DFT results

Calculations on Ru(CO)4(ads) → Ru(CO)3(ads) + CO(ads) on O-covered Ru(0001), initial O coverage 7.9 atoms nm⁻² (A = 1.02 nm²) with harmonic transition-state theory on rev-vdW-DF2 (remark: this method missed its lab check on clean surfaces' barriers) yield a log10 k_fwd (s⁻¹) at 200 °C of 10.8, a log10 k_fwd (s⁻¹) at 300 °C of 11.2, a log10 k_fwd (s⁻¹) at 400 °C of 11.4, a log10 of the reverse rate constant in s⁻¹ at 300 °C, per site at unit coverages of 10.0 and a base-10 logarithm of the reaction probability per incident gas molecule at 300 °C, if not blocked by the layer of 0.0.
Calculations on the reaction Ni(cyclo[C(CHCH3)CHCHCHCH])(EtCp)* → Ni(EtCp)* + cyclo[C(CHCH3)CHCHCHCH]* on Si-terminated NiSi2(111) with harmonic transition-state theory on rev-vdW-DF2 (remark: this method missed its lab check on barriers) yield a log10 k_fwd (s⁻¹) at 200 °C of 11.0, a log10 k_fwd (s⁻¹) at 300 °C of 11.3, a log10 k_fwd (s⁻¹) at 400 °C of 11.5 and a log10 of the reverse rate constant in s⁻¹ at 300 °C, per site at unit coverages of -5.1.